According to DFT (PBE), a (110) surface slab of AsGa (film thickness ~8 Å) has a computed min. direct gap of 1.158 eV.
At the HSE06@PBE level, the (010) surface of HfZrO4 (P21/m) (3.6 Å film) shows a computed min. direct gap of 5.649 eV.
According to HSE06@PBE, Ga3Al2P5 (Cm) has a computed min. direct gap of 2.759 eV.
When bulk LiI (NaCl structure, Fm-3m) is measured, the band gap is 6.1 eV. At the PBEsol+D3(BJ) level, the (110) surface of LiI (Fm-3m) (4.3 Å film) shows a computed min. direct gap of 3.692 eV.
According to PBE0, Al3Ga2N6Sc(010) surface (C2/m) (8.9 Å thick film) has a computed min. direct gap of 2.014 eV.
At the HSE06 hybrid DFT level, B2NP(11-20) surface (R3m) (7.3 Å thick film) shows a computed min. direct gap of 1.815 eV.
At the DFT-LDA level, CN4Si2(100) surface (Aea2) (5.5 Å thick film) shows a computed min. direct gap of 3.530 eV.
According to PBE0@PBE, HfOS(001) surface (P213) (11.3 Å thick film) has a computed min. direct gap of 4.088 eV.